Calculated properties

Compound, System, Method, Remark, "Position of the slab's highest filled level prior to reaction, with the vacuum level set to zero [eV]", "Energy of the lowest unoccupied state of the initial slab, referenced to vacuum [eV]"
a-SiO₂ (4.1 F/nm²), "etch step (*O)3SiF + CF2(g) → (*O)2SiF-CF2-*O (CF2 inserting into the Si-O back bond), pre-reaction Si–F 1.56 Å, Si–O 1.61/1.62/1.64 Å at the reacting Si, 1.62 Å bond cleaved, 1.45 nm² in-plane cell", r2SCAN+rVV10, "one edge is a state of the slab's back; one patch of a glass that a learned potential made; one site of one small amorphous model; the surface is metastable, as it has a lower form", -8.84, -2.35